Simulation summary

optB88-vdW predicts that Mg₆SnAl [P4/mmm, No. 123] (in the Mg₆GaAl lattice) (remark: doubtful: the k-mesh, or the interpolation on it, may be too coarse) has a DOS within ~0.2 eV of EF of 0.413 states/eV per atom.
rMS-RPBEl gives infinite-layer CaCuO₂ (-0.75% axial strain in the [110] direction) a DOS within ~0.2 eV of EF of 0.174 states/eV per atom, a mean carrier speed at the Fermi energy of 6.860 10⁵ m/s, a total energy per atom referenced to zero strain of 0.806 meV/atom and a uniaxial stress (+ tensile, − compressive) of -2.269 GPa.
AM05 predicts that Z-phase TaCrN [P4/nmm] (-0.75% biaxial strain in the (001) plane) has a DOS within ~0.2 eV of EF of 0.342 states/eV per atom, a total energy per atom referenced to zero strain of 3.159 meV/atom and an average in-plane stress (σxx + σyy)/2 (tensile > 0) of -6.436 GPa.
DFT-PBEsol predicts that InB3As2Sb2 [P-4m2] (on the lattice of InB3P2Sb2) has a DOS within ~0.2 eV of EF of 0.065 states/eV per atom.
r2SCAN+D3(BJ) predicts that Zr₃Se₄Te₂ [P3m1, No. 156] has a DOS within ~0.2 eV of EF of 0.154 states/eV per atom.
LAK predicts that Y₃N₂ [R3̄m, No. 166] has a DOS within ~0.2 eV of EF of 0.557 states/eV per atom.
DFT (LDA) predicts that titanium monophosphide (TiP) [Fm3̄m, No. 225] has a DOS within ~0.2 eV of EF of 0.668 states/eV per atom and a mean carrier speed at the Fermi energy of 5.017 10⁵ m/s.
r2SCAN+D3(BJ)-ATM gives LaZrZn6 [P-6m2] a DOS within ~0.2 eV of EF of 0.479 states/eV per atom.